* ZnCo2S4 (space group I41/amd): DFT (PBEsol) lattice constant a 6.707 Å, lattice constant c 9.488 Å
* ilmenite CdSnO3 (space group R-3): HSE06@PBE computed band gap 2.68 eV; vs experiment: band gap = 3.07 eV (ilmenite)
* MgHfB₄ (space group Pmmm, #47): DFT (PBEsol) density of states within about 0.4 eV of the Fermi level 0.214 states/eV per atom, shear modulus (Hill average) 189.0 GPa, Young's modulus (Hill average) 434.9 GPa, Poisson's ratio (Hill average) 0.150
* AlIn2Ga3As6 (space group Cm): mBJ computed band gap 0.96 eV
* Fe₂S₃ (space group R-3c, #167): DFT (PBEsol) lattice constant a 5.779 Å, lattice constant c 13.75 Å, density 5.206 g/cm³, mean distance to the nearest neighbour 2.217 Å, shortest distance between two atoms 2.217 Å; vs experiment: Fe2S3 (phase not stated): density = 4.3 g/cm³ (given as specific gravity)
* ZnSiN₂ (space group P3m1, #156), (11-20) facet, 4.6 Å thick: DFT-LDA ionization energy 5.94 eV
* MgHgZnS₃ (space group P3m1, #156), (11-20) facet, 4.0 Å thick: HSE06@PBE computed band gap 3.85 eV
* MgSn₅O₆ (space group Pmm2, #25), 2D slab, 2-layer-thick film: HSE06@PBE (remark: doubtful) electron affinity 2.72 eV
* Cd3TeSSe (space group Cm): Stillinger-Weber (force field) bulk modulus 51 GPa
* Sc₅InN₆ (space group Cmmm, #65), neutral N-site vacancy (VN) (site 1 of 4), 24 atoms per supercell, pure elements as reference: DFT (PBEsol) (remark: doubtful) formation energy 2.01 eV
* InGaPAs (space group Cm, #8), (010) facet, 10.2 Å thick: DFT (PBEsol) electron affinity 4.23 eV
* MoSe₂ (space group P6₃/mmc, #194), Ta substituting for Mo (TaMo), 1-in-8 doping, with -2% equibiaxial strain parallel to (0001): PBE+D3(BJ) lattice constant a 3.213 Å, lattice constant c 12.79 Å, mean distance from the doped site to its 6 nearest neighbours 2.545 Å, change in volume per atom -0.254 %
* PtAuSn₈ (space group C222, #21), (100) facet, 6.4 Å thick: DFT (PBEsol) mean distance to the nearest neighbour 2.777 Å, distance between the film's outermost nuclei 4.409 Å, shortest distance between two atoms 2.709 Å
* Ta₂NbSi₆ (space group C222, #21): SevenNet-l3i5 (machine-learned potential) volume 14.7 Å³ per atom
* ZrTiH₂ (space group Pmmm, #47), neutral Zr-site vacancy (VZr), 32 atoms per supercell, pure elements as reference: DFT (PBE) formation energy 2.28 eV
* YCoC₂ (space group Amm2, #38), (010) facet, 11.3 Å thick: r2SCAN meta-GGA density of states within about 0.2 eV of the Fermi level 0.332 states/eV per atom